Q: What does r2SCAN+rVV10 give for Ga2 La4 O1 [I4/mmm]?
A: The area fraction of {001} facets in the Wulff shape is 16.5 %.

Q: What does r2SCAN+rVV10 give for Cd2 Mg1 Se4 Zn1 [I4̄]?
A: The area fraction of {001} facets in the Wulff shape is 0.0 %.

Q: What does DFT (r2SCAN) give for CaCu2O2 [I41/amd]?
A: The area fraction of {001} facets in the Wulff shape is 0.0 %.

Task: estimate the DFT (r2SCAN) result for Nb5 Ni4 P4 [I4/m].
Answer: area fraction of {001} facets in the Wulff shape 2.6 %

Task: estimate the r2SCAN+rVV10 result for ordered Mg₀.₅Zn₀.₅Te [P4̄m2].
Answer: area fraction of {001} facets in the Wulff shape 5.2 %

Task: estimate the r2SCAN+rVV10 result for MgZnS2 [P-4m2].
Answer: area fraction of {001} facets in the Wulff shape 2.5 %

Q: What does r2SCAN+rVV10 give for Li1 Rh1 Sn4 [I4/mcm]?
A: The area fraction of {001} facets in the Wulff shape is 10.9 %.

Task: estimate the r2SCAN+rVV10 result for Hf1 Si1 Ta1 [I4/mmm].
Answer: area fraction of {001} facets in the Wulff shape 17.5 %

Task: estimate the r2SCAN+rVV10 result for tetragonal InTe [I4/mcm].
Answer: area fraction of {001} facets in the Wulff shape 0.0 %

Task: estimate the DFT (r2SCAN) result for trirutile nickel antimonate.
Answer: area fraction of {001} facets in the Wulff shape 7.8 %

Task: estimate the r2SCAN+rVV10 result for Mg2Hg3Se5 [I-4m2].
Answer: area fraction of {001} facets in the Wulff shape 33.5 %

Task: estimate the r2SCAN+rVV10 result for CdZnSe2 [P-4m2].
Answer: area fraction of {001} facets in the Wulff shape 1.7 %

Task: estimate the r2SCAN+rVV10 result for Ga2SbAs [I-42d].
Answer: area fraction of {001} facets in the Wulff shape 0.0 %

Q: What does r2SCAN+rVV10 give for Ni1 Sb2 Sm1 [P4/nmm]?
A: The area fraction of {001} facets in the Wulff shape is 4.6 %.

Q: What does r2SCAN+rVV10 give for Tb5BS4 [I4/m]?
A: The area fraction of {001} facets in the Wulff shape is 35 %.

Task: estimate the DFT (r2SCAN) result for Cr2 Ga1 [I4/mmm].
Answer: area fraction of {001} facets in the Wulff shape 10.7 %

Task: estimate the r2SCAN+rVV10 result for Ir8 Tc1 [I4/mmm].
Answer: area fraction of {001} facets in the Wulff shape 2.9 %

Task: estimate the DFT (r2SCAN) result for B2 Mg2 Rh5 Zn1 [P4/mbm].
Answer: area fraction of {001} facets in the Wulff shape 2.4 %

Task: estimate the DFT (r2SCAN) result for Au2 Ti1 [I4/mmm].
Answer: area fraction of {001} facets in the Wulff shape 2.9 %

Q: What does r2SCAN+rVV10 give for Bi1 In2 Sb1 [I4̄2d]?
A: The area fraction of {001} facets in the Wulff shape is 1 %.

Task: estimate the r2SCAN+rVV10 result for In1 Na1 Te4 Zn2 [I4̄2m].
Answer: area fraction of {001} facets in the Wulff shape 1.4 %

Q: What does DFT (r2SCAN) give for Zr2Ir [I4/mcm]?
A: The area fraction of {001} facets in the Wulff shape is 4 %.

Task: estimate the DFT (PBEsol) result for Bi1 In1 O2 [P6₃/mmc] (face: (0 0 1)).
Answer: area fraction of {001} facets in the Wulff shape 0.8 %

Q: What does r2SCAN+rVV10 give for Cu2 H1 Pd2 [P4/mmm] (remark: with most of the surface rearranged)?
A: The area fraction of {001} facets in the Wulff shape is 0.9 %.

Q: What does r2SCAN+rVV10 give for Se4 Ta1 [P4/mcc]?
A: The area fraction of {001} facets in the Wulff shape is 0.0 %.

Task: estimate the r2SCAN+rVV10 result for layered perovskite Sr₂MoO₄ [I4/mmm].
Answer: area fraction of {001} facets in the Wulff shape 32.6 %